First-principles data

With HSE06, we obtain for tetragonal InZn$_3$Ba in I4mm, No. 107 a lowest optical phonon at the zone centre (negative if imaginary) of 41.86 cm⁻¹.
With PET-MAD-S 1.6 (machine-learned potential), we obtain for orthorhombic PdPtRuNb in Pmmm, No. 47 a lowest optical phonon at the zone centre (negative if imaginary) of 93.78 cm⁻¹.
Calculations on tetragonal Au$_2$BaP$_2$ in I4/mmm, No. 139 with PET-OMAD-S (machine-learned potential) yield a lowest optical phonon at the zone centre (negative if imaginary) of 32.32 cm⁻¹.
Calculations on orthorhombic PbGe$_3$Si$_6$ in Imm2, No. 44 with PBEsol yield a lowest optical phonon at the zone centre (negative if imaginary) of 29.88 cm⁻¹.